Simulation summary

r²SCAN+rVV10 gives BaCu2SnSe4 in Ama2 (at 300 K) a wavenumber below which modes carry 50% of the heat in a polycrystal with 100 nm grains of 32 1/cm and a wavenumber below which modes carry 90% of the heat in a polycrystal with 100 nm grains of 60 1/cm.